crystal  space group  system  functional  remark  result
w-aluminum nitride  -  Cr on the Al site, orientation-averaged, defect charge +1, spin moment 2 μ_B, neglecting scattering by free electrons and holes  r2SCAN + T-matrix and Boltzmann transport  this method missed its lab check on dopants that give free carriers; the defect's scattering is probably a little low; leaves out scattering by the defect's spin or reorientation  lattice thermal conductivity κ_L (300 K, 1e17 defects/cm³) 344 W/m·K; lattice thermal conductivity (LTC) with 1 × 10^18 defects/cm^3 at T = 300 K 341 W/m·K; κ_L at 300 K with 1 × 10¹⁹ defects/cm³ 314 W/m·K; phonon thermal conductivity at 300 K and a defect density of 1 × 10²⁰ cm⁻³ 210 W/m·K; lattice thermal conductivity at 300 K for a defect concentration of 1 × 10²¹ cm⁻³ 88.9 W/m·K
SiO2 on Si(001) under 1.5% biaxial tension  -  Si atom (bonded to 1 H at 1.46 Å, 1 O at 1.64 Å and 2 Si at 2.35 to 2.36 Å; 0.7 Å into the Si from the interface) in a stack  HSE06  one small model of the interface  q_IAO(Si) in the ground state 0.69 e
gaseous TiF4  -  -  PBE0-D3(BJ)  -  permanent electric dipole moment 0.01 D; HOMO energy -12.50 eV; calculated frontier orbital energy gap 9.49 eV; zero-point vibration energy 25.0 kJ mol⁻¹; standard molar entropy S°_m(298 K) 307 J/(mol K)
amorphous In-Zn oxide (In:Zn = 5:1)  -  In atom (neighbours O at 2.04, 2.10, 2.11 and 2.34 Å; H at 1.87 Å; nearest metal In at 3.36 Å; 1.87 Å from the defect) at interstitial H (charge -1; as H on metal; nearest metals In at 1.9 Å, In at 2.0 Å, In at 2.7 Å, In at 2.9 Å and In at 3.4 Å)  r2SCAN  such values missed their lab check, which had only other elements; a learned potential made the glass; usually not the lowest form at this charge; includes a lasting rearrangement of the glass  indium-115 quadrupolar coupling C_Q 80 MHz; quadrupole asymmetry parameter η 0.40
a-InGaZnO (In:Ga:Zn = 4:1:1)  -  O atom (of those within 4 Å) whose 1s level changes most at an O vacancy holding one H (charge -1; with two electrons trapped on metals)  r2SCAN ΔSCF  not checked against measurements; a learned potential made the glass; most sites may ionize in a larger cell; some sites aren't minima in HSE06; some sites include a lasting rearrangement of the glass; most sites are probably less stable than at charge +1  O 1s XPS BE shift variability between sites (1 SD, n = 10) 0.31 eV
loss of one H atom from adsorbed CH₃NCH₂ to the Hf/N-terminated HfN(100) surface, leaving CH₂NCH₂* and H*  -  -  rev-vdW-DF2  the program warned about an electronic state  C-H bond length in the transition state (breaking bond) 1.69 Å; transition-state imaginary-mode wavenumber with immobile slab atoms, sign dropped 601 cm^-1; q_ads(TS), net Bader charge -1.18 e; ZPVE correction to the forward barrier height -0.12 eV
CH₂CO adsorbate on IrSi(011) with Si termination, indexed with axes b < a < c  -  -  RPBE//rev-vdW-DF2  the same calculation in rev-vdW-DF2 missed its lab check on binding energies  harmonic-oscillator adsorption free energy at 10 Pa, 200 °C 0.19 eV; harmonic-oscillator adsorption free energy at 10 Pa, 300 °C 0.48 eV; harmonic-oscillator adsorption free energy at 10 Pa, 400 °C 0.77 eV
isolated W adatom on W(110) biaxially compressed by 3%  -  -  RPBE  not checked against measurements  activation energy for adatom hopping along the easiest direction 0.898 eV
AlH2(acac) adsorbed on Al-terminated θ-CuAl2(001)  -  acac: acetylacetonate  rev-vdW-DF2  the surface itself rearranges  maximum Al–H bond distance in the adsorbate 1.65 Å
lone cobalt adatom on suspended monolayer 1H-WSe₂ with one oxygen dopant replacing an Se atom of the upper face  -  -  HSE06+rVV10 on r2SCAN+rVV10 geometries  the same calculation in r2SCAN+rVV10 missed its lab check  maximum binding energy over all sites, relative to the free atom (positive = bound) 0.81 eV; transition-state energy relative to the isolated atom, for passage through the sheet 0.89 eV; ΔE at the most stable site, relative to an adatom on the defect-free sheet -0.02 eV; relative energy of the pass-through transition state (zero: adatom on pristine sheet) 1.69 eV
amorphous InGaZnO4 (cooled at 270 K/ps)  -  O atom (bonded to 1 In and 2 Ga; 2.52 Å from the defect) at an O vacancy holding one H (charge -1; as H on metal; the missing O was bonded to 1 In, 1 Ga and 1 Zn; nearest metals Zn at 1.5 Å, Ga at 2.0 Å, In at 2.8 Å, In at 3.2 Å and Ga at 3.3 Å)  r2SCAN  not checked against measurements; a learned potential made the glass; it may ionize in a larger cell; metals trap two of the electrons, and in HSE06 such forms are almost never as stable as charge +1; without the cell's charged background, about 0.2 eV higher per unit of positive charge; with the core hole its sign may differ  initial-state chemical shift of the O 1s binding energy from its mean in the defect-free film 0.07 eV; O 1s binding energy shift in the initial-state approximation, relative to the same atom without the defect 0.15 eV
an O vacancy near the interface of amorphous Al2O3 on amorphous SiO2  -  6.1 Å into the amorphous SiO2 from interface 1, total charge 0, reaction: among the atoms of Si-Si + H2, a step that breaks H-H and forms Si-H and Si-H  r2SCAN+rVV10  one path at one site in one model; a more direct path may be much lower; may include a change elsewhere in the stack; not checked against measurements  E_a (forward) 1.03 eV; reverse activation energy 3.94 eV
the aqueous cleavage of the In-N bond of In(OH)2(H2O)-NHIn(OH)2(H2O) (a cluster model of InN) by F⁻  -  3 further explicit waters, etchant at 1 mol/L, a path on which the metal first binds the new group  PBE0-D3(BJ)/SMD//B3LYP-D4  this method missed its lab check; includes the metal's uptake of water; the metal may hold too few waters; forms with a further bridge, which can be much lower, were left out  G_rel of the reactant complex (RC) at 25 °C, with the infinitely separated reactants set to zero -7.1 kJ mol⁻¹; first transition-state free energy referenced to the reactants at infinite separation (indium–fluorine bond formation, 25 °C) 16.7 kJ mol⁻¹; ΔG of the intermediate vs. separated reactants (bond intact, new ligand other than H2O on the metal, 25 °C) -25.5 kJ mol⁻¹; ΔG of TS2 vs. separated reactants (In–N cleavage, 25 °C) 41.5 kJ mol⁻¹; free energy of the product complex with respect to the isolated reactants at 25 °C -7.6 kJ mol⁻¹
bare monoclinic ZrO2(-111)  -  surface Zr atom (bonded to 6 O, and to 2 F of the adsorbate; 0.4 Å below the adsorbate-free surface's top heavy atom) beside reacted XeF2 (split into Xe (on Zr) and 2 × F (on Zr)), coverage 0.75 per nm²  r2SCAN on r2SCAN+rVV10 geometries  other products may be lower  ground-state partial charge on Zr from Bader analysis 2.69 e; q_Bader(Zr) with the core hole (hole charge included) 2.76 e
diamond cubic Si  Fd-3m  Au on Si's site next to interstitial H, charge 0, spin 1, about Cs symmetry, nucleus: Si with 4 Si at 2.35 to 2.36 Å, 3.77 Å from the atom with the most spin, mean of 2 alike  PBEsol on HSE06 geometries  the ground state is unsure  Voronoi atomic spin population ρ 0.039 electrons
an O vacancy near the interface of amorphous Al2O3 on amorphous InGaZn4O7  -  2.6 Å into the amorphous InGaZn4O7 from interface 2, at a site bonded to 3 In  TASK  one site in one model; shallow levels aren't counted; a lower structure may be missing  preferred charge state for a Fermi level at the valence band top of amorphous InGaZn₄O₇ 2 e; charge state of lowest formation energy at the conduction band minimum of amorphous InGaZn₄O₇ 0.00 e
Ta in place of Al at the 180° domain wall on (11-20) in wurtzite AlN  -  the armchair inversion boundary, charge +2, one defect per 107 Å² of wall, wall moving held flat  r2SCAN+rVV10  not checked against measurements  clean-wall barrier for an equal wall area 2.042 eV
Ni(Me-amd)2 adsorbed on Ni/Si-terminated NiSi(111)  -  Me-amd: N,N'-dimethylacetamidinate  optB88-vdW//rev-vdW-DF2  the same calculation in rev-vdW-DF2 missed its lab check  E_ads (negative if bound) -4.96 eV; reaction energy to form it from solid nickel and gaseous CH₄, NH₃ and H₂ 5.25 eV
pristine Ru(0001)  -  tricarbonyl(trimethylenemethane)ruthenium adsorbed on a full inhibitor layer of isopropanol (bound by iPrOH → C3H7O* + ½ H2; 3.8 per nm²), 1.57 nm² supercell  optB88-vdW//r2SCAN+rVV10  not checked against measurements; it binds more strongly between the inhibitors  adsorption energy for molecular (undissociated) adsorption, negative if favorable -0.59 eV
TiO₂ in the rutile structure with Al on 2 of the Ti sites and 1 O site left vacant in 8 formula units  -  IrO₂-clamped (101) epitaxial film, most stable arrangement identified, space group P1, ideal rutile axis convention, fixed-strain monodomain values at 0 K  r2SCAN+rVV10 with PBEsol's Born charges and ε∞  this method missed its lab check; undoped rutile TiO2 comes out much too soft  effective dielectric constant perpendicular to the film plane over a ±1 MV/cm field range 59.5; P_ind normal to the film (E = 1 MV/cm, stiffer sense) 5.07 μC/cm²; stored energy density at an out-of-plane field of 1 MV/cm in the stiffer direction 2.48 J/cm³
amorphous SiN:H containing 20 at.% hydrogen (modeled as Si₄₄N₆₂H₂₆)  -  one N2 molecule, site of lowest insertion energy in one supercell, nearest atom of the unperturbed glass 2.13 Å from its center, tightest contact N–H 2.11 Å, thermal motion neglected  r2SCAN+rVV10  the glass is a bond-switching model; for the intact gas, which may also react with the glass  harmonic vibrational frequency of the guest's highest mode with the glass atoms frozen 2470 cm^-1; 2nd highest harmonic eigenfrequency of the guest with the glass immobilised 230 cm^-1; harmonic wavenumber ν̃ of the 3rd highest guest mode in a rigid glass matrix 190 cm^-1; 4th highest harmonic frequency of the guest (host atoms fixed) 180 cm^-1; 5th highest harmonic frequency of the guest (host atoms fixed) 120 cm^-1; 6th highest harmonic frequency of the guest (host atoms fixed) 100 cm^-1
quartz (silica)  P3₂21  N on the O site, charge +1, spin 1, about C1 symmetry, nucleus: O with 2 Si at 1.58 to 1.64 Å, 2.69 Å from the atom with the most spin  PBEsol on HSE06 geometries  HSE06, which gave the structure, may spread the hole too far  ¹⁷O Fermi contact term 0.02 MHz; anisotropic ¹⁷O hyperfine coupling constant b (A∥ = a + 2b) -3.53 MHz; ¹⁷O C_Q -4.94 MHz; Voronoi atomic spin population ρ 0.046 electrons
3-layer stack of GaSe in AbbA BccB CbbC stacking  -  stacking notation starts at the bottom, capitals mark anions  rev-vdW-DF2 with spin-orbit coupling  not checked against measurements  ΔV (electrostatic potential averaged over atomic sites, layer 2 − layer 1, counted from the bottom) -14.8 mV; ΔV (electrostatic potential averaged over atomic sites, layer 3 − layer 2, counted from the bottom) -10.4 mV
beta-silicon carbide  -  Cr on the Si site, Δμ_i = 0 for all elements, relative to the elemental phases  r2SCAN with HSE06 band edges  not checked against measurements  defect formation enthalpy with the Fermi energy at midgap 2.36 eV; most stable charge state with the Fermi level at midgap 0.00 e